Computed values

Formula; Functional; Shortest adsorbate-to-substrate C–Ru bond distance [Å]; d_max(C-C) within the adsorbate [Å]
C(CHCH₃)CHCHCHCH ring adsorbed on Ru(0001); rev-vdW-DF2; 2.14; 1.51